Calculated properties

Crystal & Method & Shortest distance to an H atom at the most stable adsorption site [Å] & Height h at the preferred adsorption site, above the top atom of the clean surface [Å] & Bader charge at the lowest-energy site [e] & Absolute Hirshfeld spin moment of the adatom at its most stable site [Bohr magnetons] \\
\hline
single Fe atom adsorbed on 4H-SiC(0001) whose top-layer Si atoms each carry one H & r2SCAN+rVV10 & 1.67 & -0.03 & 0.24 & 1.96 \\